First-principles data

At the HSE06 level, Mg2GeSe4 (space group I-42m) shows an effective mass of electrons of 0.71 m_e.
According to r2SCAN, TlAsTe2 (space group R3m, No. 160) has an effective mass of electrons of 0.19 m_e.
At the v2-sregTM level, Mg2NBr (space group R3m, No. 160) shows an effective mass of electrons of 0.21 m_e.
According to r2SCAN, PbReF6 (space group R-3) (remark: doubtful: it relaxed to a cell whose proportions differ from the given one's by over 8%) has an effective mass of electrons of 2.50 m_e.